Calculated properties

According to HSE06, orthorhombic Rb<sub>2</sub>NaNbO<sub>4</sub> (space group #59) has a net moment of 0.00 μB per atom.